First-principles data

When VGe2 in P6222, No. 180 (under biaxial strain of +1.2% in the (11-20) plane) is calculated with DFT-r2SCAN, the average DOS within approximately ±0.2 eV of the Fermi level is 0.600 states/eV per atom, the elastic strain energy is 4.376 meV atom⁻¹ and the ⟨σ_∥⟩ (tension positive) is 4.121 GPa.

When Ti5Ta4Pt in P4/mmm is calculated with DFT-HSE06, the average DOS within approximately ±0.2 eV of the Fermi level is 1.067 states/eV per atom.

When V in Pm-3n is calculated with OFR2, the average DOS within approximately ±0.2 eV of the Fermi level is 1.240 states/eV per atom.

When Pt3Cu4Sn in C2/m, No. 12 is calculated with DFT (LDA), the average DOS within approximately ±0.2 eV of the Fermi level is 0.333 states/eV per atom.

When Ru9Ni in P-6m2, No. 187 is calculated with vdW-DF3-opt1, the average DOS within approximately ±0.2 eV of the Fermi level is 0.921 states/eV per atom.

We ran OFR2 on face-centered cubic Rh (under biaxial strain of -2% in the (110) plane) and found that its average DOS within approximately ±0.2 eV of the Fermi level is 1.244 states/eV per atom, its mean Fermi speed is 6.295 10⁵ m/s, its elastic strain energy is 22.80 meV atom⁻¹ and its ⟨σ_∥⟩ (tension positive) is -13.21 GPa.

When AgCSe3 in R-3c, No. 167 is calculated with DFT-r2SCAN, the average DOS within approximately ±0.2 eV of the Fermi level is 0.402 states/eV per atom.

When YB2C in Pmma, No. 51 (at the lattice parameters of UB2C) is calculated with PBEsol+U, the average DOS within approximately ±0.2 eV of the Fermi level is 0.233 states/eV per atom.

When Au4Pb in I4/m, No. 87 is calculated with DFT-r2SCAN, the average DOS within approximately ±0.2 eV of the Fermi level is 0.301 states/eV per atom.

We ran HISS on 1T-SiTe2 (uniaxial [1-100] strain of +2.4%) (remark: doubtful: the k-mesh, or the interpolation on it, may be too coarse) and found that its average DOS within approximately ±0.2 eV of the Fermi level is 0.277 states/eV per atom and its mean Fermi speed is 5.206 10⁵ m/s.

We ran DFT-r2SCAN on PbGe3 in P3m1, No. 156 (at the lattice parameters of SnGe3) and found that its average DOS within approximately ±0.2 eV of the Fermi level is 0.248 states/eV per atom.

When Ti4IrNi3 in R-3m, No. 166 is calculated with DFT-HSE06, the average DOS within approximately ±0.2 eV of the Fermi level is 0.742 states/eV per atom.

We ran DFT-HSE06 on V2CrMn3 in R-3m, No. 166 (at the lattice parameters of Mo2CrMn3) and found that its average DOS within approximately ±0.2 eV of the Fermi level is 0.713 states/eV per atom.

We ran WC on Ti2ZrRuN4 in P-6m2 and found that its average DOS within approximately ±0.2 eV of the Fermi level is 0.677 states/eV per atom.

We ran rVV10 on CsCl-type YSb and found that its average DOS within approximately ±0.2 eV of the Fermi level is 0.959 states/eV per atom.

We ran EV93 on FeNi5 in P4/mmm, No. 123 (under biaxial strain of +2% in the (001) plane) and found that its average DOS within approximately ±0.2 eV of the Fermi level is 1.194 states/eV per atom, its spin polarisation near the Fermi level is -73.11 % and its maximum atom-resolved spin moment is 2.691 Bohr magnetons.

We ran TPSS on Mo2V2C3 in R3m, No. 160 (under 16 GPa) and found that its average DOS within approximately ±0.2 eV of the Fermi level is 0.563 states/eV per atom.

When TaCo5Zn4 in P4/mmm, No. 123 is calculated with DFT-HSE06 (remark: doubtful: the cell isn't fully relaxed), the average DOS within approximately ±0.2 eV of the Fermi level is 0.257 states/eV per atom, the spin polarisation near the Fermi level is 26.00 % and the maximum atom-resolved spin moment is 2.123 Bohr magnetons.

When Ru2HfVN4 in R3m, No. 160 is calculated with v2-sregTM, the average DOS within approximately ±0.2 eV of the Fermi level is 0.357 states/eV per atom, the spin polarisation near the Fermi level is 99.31 % and the maximum atom-resolved spin moment is 1.180 Bohr magnetons.

We ran DFT-r2SCAN on Hf2CoMg in F-43m and found that its average DOS within approximately ±0.2 eV of the Fermi level is 0.652 states/eV per atom, its mean Fermi speed is 1.880 10⁵ m/s, its spin polarisation near the Fermi level is 78.58 % and its maximum atom-resolved spin moment is 1.372 Bohr magnetons.

We ran DFT-PBEsol on Ta3CoBi in P21/m, No. 11 and found that its average DOS within approximately ±0.2 eV of the Fermi level is 0.676 states/eV per atom.

When Sr4Sn3Si in Pmm2 (on the lattice of Sr4Ga3Si) is calculated with DFT-r2SCAN, the average DOS within approximately ±0.2 eV of the Fermi level is 0.381 states/eV per atom.

We ran DFT-r2SCAN on Co5Pd3 in R3m, No. 160 (spin-polarized, FM) and found that its average DOS within approximately ±0.2 eV of the Fermi level is 0.842 states/eV per atom, its spin polarisation near the Fermi level is -66.77 % and its maximum atom-resolved spin moment is 2.159 Bohr magnetons.

When TiPt2Al in P4/mmm is calculated with optB88-vdW, the average DOS within approximately ±0.2 eV of the Fermi level is 0.755 states/eV per atom and the mean Fermi speed is 3.392 10⁵ m/s.